DFT results

The F-Zn pair (F_i–Zn_Si) in silicon (Si) (charge 0, spin 1/2, about Cs symmetry, nucleus: Si with 4 Si at 2.35 to 2.36 Å, 5.77 Å from the atom with the most spin) was studied in DD-PBE0 on HSE06 geometries (remark: the isotropic part lacks core polarization), where its ²⁹Si isotropic hyperfine coupling constant equals -9.49 MHz and its A_dip(²⁹Si) (A∥ = A_iso + 2A_dip) equals -1.89 MHz.
Within r2SCAN on HSE06 geometries, a silicon–carbon divacancy (V_Si–V_C) in zinc-blende silicon carbide (3C polytype, charge 0, spin 1, about C3v symmetry, nucleus: Si with 4 C at 1.88 to 1.89 Å, 4.67 Å from the atom with the most spin, mean of 6 alike) (remark: the isotropic part lacks core polarization) is found to have a ²⁹Si isotropic hyperfine coupling constant of -2.18 MHz and an A_dip(²⁹Si) (A∥ = A_iso + 2A_dip) of -0.48 MHz.
A C interstitial defect (C_i) in β-silicon nitride (charge +3, spin 1/2, about Cs symmetry, nucleus: Si with 4 N at 1.72 to 1.75 Å, 4.32 Å from the atom with the most spin) was studied in DD-PBE0 on HSE06 geometries (remark: the isotropic part lacks core polarization), where its ²⁹Si isotropic hyperfine coupling constant equals -14.0 MHz and its A_dip(²⁹Si) (A∥ = A_iso + 2A_dip) equals -1.61 MHz.